Task: estimate the r²SCAN result for rhombohedral lithium zinc tantalum oxide (Li$_5$Zn$_4$Ta$_7$O$_{24}$) [R3].
Answer: volumetric mass density 7.56 g/cm³, energy above the lowest-energy combination of other phases 34 meV atom⁻¹ and cohesive energy of the solid 6.12 eV atom⁻¹

Task: estimate the PET-OMAD, harmonic, on a structure that the potential relaxed and DFT didn't result for trigonal CuPSe$_3$ [P$\bar{3}$1m] (element: Cu).
Answer: √⟨u²⟩ per Cartesian direction for Cu at T = 298 K (machine-learned force field) 0.155 Å

Q: What does r²SCAN give for rhombohedral SrSiF$_6$ [R$\bar{3}$m]?
A: The formation energy per atom is -3.81 eV atom⁻¹.

Task: estimate the GGA-PBEsol result for Ti7C [P3m1].
Answer: 300 K nanowire resistivity for a square cross section 8 nm on a side 61.6 μΩ-cm

Task: estimate the r²SCAN result for BiRhTe [P213].
Answer: average electron effective mass 1.18 m_0

Task: estimate the r²SCAN+D4 result for monoclinic TeCl$_2$F$_2$ [C2/c].
Answer: formation energy per atom -1.45 eV atom⁻¹

Task: estimate the anisotropic Eliashberg theory in PBEsol result for Pd2BiSb [P-6m2].
Answer: T$_c$ obtained by solving the anisotropic Eliashberg equations 0.8 K

Q: What does HSE06, of the electrons alone, at long wavelengths give for monoclinic LiMoO$_3$F [P2$_1$/m]?
A: The birefringence is 0.268 and the refractive index n is 1.811.

Task: estimate the HSE result for YBr4O(ClO2) [Pc].
Answer: theoretical bandgap energy 2.79 eV

Q: What does HSE give for cubic intermetallic Li$_2$Pt [Fm$\bar{3}$m]?
A: The net spin moment is 0.00 Bohr magnetons per atom.

Q: What does r²SCAN+rVV10 give for orthorhombic cesium rubidium aluminum arsenide (Cs$_2$RbAlAs$_2$) [Ibam]?
A: The theoretical bandgap energy is 0.89 eV.

Q: What does HSE give for cubic strontium iodide (SrI$_2$) [Fm$\bar{3}$m]?
A: The theoretical bandgap energy is 4.02 eV.